rhombohedral lithium platinum aluminum oxide (Li$_{2}$PtAl$_{3}$O$_{6}$) (R$\bar{3}$m) by DFT (r2SCAN) → magnetic moment per atom 0.00 μ_B/atom